| compound | symmetry | case | theory | remark | result |
|---|---|---|---|---|---|
| WFePt2 intermetallic | P4/mmm | - | HSE06 | - | DOS within ~0.4 eV of EF 0.343 states/eV per atom; spin polarization near the Fermi level -14.35 %; maximum local spin moment 3.440 μB |
| Ga3AsSb2 | F222 | - | HSE06 | - | DOS within ~0.4 eV of EF 0.328 states/eV per atom |
| La2Ir3NiAs2P2 | P2 | superlattice period 2 + 2 | PBEsol | - | DOS within ~0.4 eV of EF 0.582 states/eV per atom |
| Mg2TiVIr2Zn2 | P-4m2 | superlattice period 1 + 1 | r2SCAN | - | DOS within ~0.4 eV of EF 0.557 states/eV per atom |
| Sc4AuAg2Cd | R-3m | - | AM05 | - | DOS within ~0.4 eV of EF 0.971 states/eV per atom |
| Nb5Mn | Cmmm | - | r2SCAN | - | DOS within ~0.4 eV of EF 0.993 states/eV per atom |
| ordered CrRuFeIn0.5Ga0.5 | P-4m2 | superlattice period 1 + 1 | r2SCAN | - | DOS within ~0.4 eV of EF 0.904 states/eV per atom; spin polarization near the Fermi level 1.27 %; maximum local spin moment 2.618 μB |
| NiZn3 intermetallic | I4/mmm | - | SCAN | - | DOS within ~0.4 eV of EF 0.285 states/eV per atom |
| AgCd5 intermetallic | P4/mmm | - | LDA | - | DOS within ~0.4 eV of EF 0.361 states/eV per atom |
| Mn2B (dimanganese boride) | I4/mcm | - | r2SCAN | doubtful: the average over energy may be far from the value at the Fermi level itself, and can even change the other way | DOS within ~0.4 eV of EF 0.926 states/eV per atom |
| CaYSeS | P4/mmm | superlattice period 1 + 1 | AM05+SOC | - | DOS within ~0.4 eV of EF 0.310 states/eV per atom |
| MnFeNi4GaSi | P4/mmm | superlattice period 3 + 3 | HSE06 | - | DOS within ~0.4 eV of EF 0.199 states/eV per atom; spin polarization near the Fermi level 24.73 %; maximum local spin moment 3.903 μB |
| Ti4Ir | I4/m | - | SG4 | - | DOS within ~0.4 eV of EF 1.256 states/eV per atom |
| titanium cobalt phosphide TiCo2P2 | P-3m1 | - | mBEEF | doubtful: the average over energy may be far from the value at the Fermi level itself, and can even change the other way | DOS within ~0.4 eV of EF 0.671 states/eV per atom |
| ordered Hf0.5Ti0.5Cl3 | P-31m | - | rev-vdW-DF2 | - | DOS within ~0.4 eV of EF 0.510 states/eV per atom |
| ordered SrCuAl0.5Ga0.5N | P21/m | superlattice period 2 + 2 | PBEsol | - | DOS within ~0.4 eV of EF 0.285 states/eV per atom |
| zirconium molybdenum magnesium carbide ZrMoMgC | P63mc | - | LDA | - | DOS within ~0.4 eV of EF 0.726 states/eV per atom |
| Ti4CrMoCo2 intermetallic | P4/mmm | superlattice period 1 + 1 | r2SCAN | - | DOS within ~0.4 eV of EF 0.733 states/eV per atom; spin polarization near the Fermi level -21.49 %; maximum local spin moment 2.082 μB |
| ordered Na0.5Li0.5TiS2 | P21/m | superlattice period 2 + 2 | HSE06 | - | DOS within ~0.4 eV of EF 0.279 states/eV per atom |
| Pt5Ru | Cmmm | - | GAM | - | DOS within ~0.4 eV of EF 1.620 states/eV per atom |
| TaCoMo intermetallic | P-4m2 | superlattice period 2 + 2 | LDA | - | DOS within ~0.4 eV of EF 1.157 states/eV per atom |
| PdPtAuZn intermetallic | P4/mmm | superlattice period 1 + 1 | HSE06 | - | DOS within ~0.4 eV of EF 0.401 states/eV per atom; VRH shear modulus G 47.58 GPa; polycrystalline Young's modulus (Hill) 130.6 GPa; C11 212.0 GPa; C12 131.0 GPa; C13 162.0 GPa |
| Mo2NiPt intermetallic | P2/m | superlattice period 2 + 2 | HSE06 | - | DOS within ~0.4 eV of EF 0.510 states/eV per atom |
| Ti3Sn intermetallic | Pmmn | - | MS-B86bl | - | DOS within ~0.4 eV of EF 1.068 states/eV per atom |